First-principles data

| Formula | Space group | Functional | Result |
|---|---|---|---|
| RuMo2Nb3 | #65 | DFT-r2SCAN | mean atoms-in-molecules (AIM) basin volume for Nb 14.4 Å3; mean atoms-in-molecules (AIM) basin volume for Mo 17.9 Å3; mean atoms-in-molecules (AIM) basin volume for Ru 19.4 Å3 |
| Al2NiTeO6 | #15 | r²SCAN+U | bulk-to-shear modulus ratio 1.98; longitudinal speed of sound 6.44 km s⁻¹; transverse wave speed cT 3.54 km s⁻¹; Debye sound velocity vD 3.95 km s⁻¹; Debye temperature 522 K; minimum lattice thermal conductivity 1.5 W/m-K |